{"formula": "CuRb₂TaTe₄", "sg": "Fddd, #70", "xc": "r²SCAN+rVV10", "shear modulus of elasticity [GPa]": 6}
{"formula": "nickel stannate", "sg": "R3̄, #148", "xc": "r²SCAN+rVV10", "shear modulus of elasticity [GPa]": 83, "elastic modulus [GPa]": 218}
{"formula": "Nb3Mo2B12", "sg": "R-3m", "xc": "r²SCAN", "shear modulus of elasticity [GPa]": 219, "elastic modulus [GPa]": 522}
{"formula": "BaLa₄O₁₅Ti₄", "sg": "P3̄, #147", "xc": "r²SCAN", "shear modulus of elasticity [GPa]": 69, "elastic modulus [GPa]": 179}
{"formula": "La₄O₇Se₃", "sg": "P1̄, #2", "xc": "r²SCAN", "shear modulus of elasticity [GPa]": 33, "elastic modulus [GPa]": 86}
{"formula": "GeHf₂O₈Zr", "sg": "I4̄2m, #121", "xc": "r²SCAN", "shear modulus of elasticity [GPa]": 45, "elastic modulus [GPa]": 126}
{"formula": "BaCsP", "sg": "Pnma, #62", "xc": "r²SCAN", "shear modulus of elasticity [GPa]": 10, "elastic modulus [GPa]": 26}
{"formula": "O₈PbSn₃", "sg": "P2/m, #10", "xc": "r²SCAN+rVV10", "shear modulus of elasticity [GPa]": 83, "elastic modulus [GPa]": 219}